{"formula": "Pt4Cu5Ge", "sg": "P-1", "case": "neutral Pt vacancy (next to 7 Cu, 2 Ge and 3 Pt), 30-atom cell", "xc": "HSE06 hybrid DFT", "density of states within about 0.4 eV of the Fermi energy [states/eV per atom]": 0.235}
{"formula": "YPd5Ga", "sg": "P4/mmm", "case": "Cd substituting for Ga, 1 in 4", "xc": "r2SCAN+SOC", "density of states within about 0.4 eV of the Fermi energy [states/eV per atom]": 0.417}